According to r2SCAN ΔSCF on r2SCAN+rVV10 geometries, a C atom (bonded to H, N and C; one of 2 alike) of intact adsorbed pyridine on amorphous Si3N4 with 4.3 F and 4.3 NH per nm² (coverage 0.86 per nm²) (remark: its lab check passed, but had no case like this; one small patch, and a learned potential made the glass; the surface is metastable, as it has a lower form; less sure, as electrons probably drifted into a level that the hole pulls down) has a C 1s binding energy (referenced to the vacuum level of the adsorbate-free surface, calibrated to one measured line) of 291.82 eV.